First-principles data

* CuAg3Cd2Si2Te8 (C2): HSEsol (remark: doubtful: it includes the strain energy of another functional's geometry) Cu2CdSiTe4–Ag2CdSiTe4 mixing energy (I-42m endmembers as reference) 3.090 meV/atom
* CuAgCdSiTe4 (C2, no. 5): PET-OMat-S (machine-learned potential) Cu2CdSiTe4–Ag2CdSiTe4 mixing energy (I-42m endmembers as reference) 1.083 meV/atom